PET-MAD-S 1.6 (machine-learned potential) gives ScZrPSe (R3m) a single-crystal elastic constant C44 of 59.18 GPa, a ν<sub>VRH</sub> of 0.254, a polycrystalline longitudinal elastic wave velocity v<sub>l</sub> of 5.726 km/s, a speed of sound (shear waves, polycrystal) of 3.287 km/s and a θ<sub>D</sub>^el of 402.1 K.